First-principles data

According to HSE06 on r2SCAN geometries, an O atom (bonded to 1 In, 1 Ga and 2 Zn; 2.92 Å from the defect) at an O vacancy holding one H (charge +1; as H on metal; the missing O was bonded to 2 Ga and 2 Zn; nearest metals Zn at 1.7 Å, Ga at 1.7 Å, Ga at 2.3 Å, Zn at 2.6 Å and Zn at 3.6 Å) in InGaZnO4 with an amorphous structure (remark: such values missed their lab check; a learned potential made the glass) has a ¹⁷O NMR quadrupolar coupling parameter C_Q of 3.29 MHz.
According to rev-vdW-DF2, the dissociation of adsorbed CH3CHCH2 into adsorbed CH3CHCH and H on Co(0001) (remark: this method missed its lab check) has an activation energy from the adsorbed reactant of 0.50 eV and an apparent activation energy relative to the gas-phase reactant of -0.65 eV.
At the r²SCAN level, atomically smooth, adsorbate-free Zr-terminated Zr4Al3(10-10) in the P6/mmm structure (cut with its top layer 0.79 Å above the next (Al) layer, primitive surface cell) (remark: not checked against measurements) shows a fraction of electron reflection that is interband of 0.07.
According to LDA, rutile TiO2 ((101) film at -3% biaxial strain, space group P21/c) (remark: not checked against measurements) has a strain energy with respect to the stress-free structure of 71.4 meV per formula unit and an average in-plane stress σ_avg (> 0 for tension) of -13.1 GPa.
At the HSE06 (partly with r2SCAN force constants) + T-matrix and Boltzmann transport level, a Mo-on-Zn substitution in ZnO (zinc monoxide) (charge +4, no free-carrier scattering, 1e20 defects/cm³, 300 K, relaxation-time approximation) (remark: the same calculation in r2SCAN missed its lab check on dopants that give free carriers; the defect's scattering is probably a little low; the change in the bonds probably reaches beyond the atoms calculated; rough, as an atom is too loosely held to be harmonic) shows a cut-off frequency below which phonon modes account for 50% of the lattice heat conduction of 1.6 THz and a phonon MFP Λ at κ_cum/κ_L = 50% of 42 nm.
According to optB88-vdW//rev-vdW-DF2, CH3C(O)2CHC(CH3)O(a) → CH3C(CH)O(a) + CH3C(O)O(a) on the copper (111) surface (remark: the same calculation in rev-vdW-DF2 missed its lab check) has an activation energy from the adsorbed reactant of 0.49 eV.
At the r2SCAN+rVV10 level, the reaction Mo(hfac)2* + Hhfac(g) → Mo(hfac)3* + 0.5 H2(g) at the added Mo atom (originally bonded to 4 Mo) on adatom-bearing Mo(110) (1.75 nm² cell) (remark: not checked against measurements; a state may be metastable; crowded by its periodic images) shows a reaction energy of the ligand's uptake of -3.08 eV.
According to r2SCAN+rVV10, vacancy-compensated Al-doped Pca2₁ HfO2, Al on 6.25% of cation sites and vacancies on 1.56% of O sites ((001) film at -1% biaxial strain, one quasi-random Hf30Al2O63 cell, uniform polarization reversal through the tetragonal structure) (remark: not checked against measurements; the tetragonal structure is distorted) has a polarization reversal barrier of 69.2 meV per formula unit, an energy difference between the reversed and initial states at fixed dopant positions of 39.5 meV per formula unit and a P_s = ΔP/2 along the c axis of 49.0 μC/cm².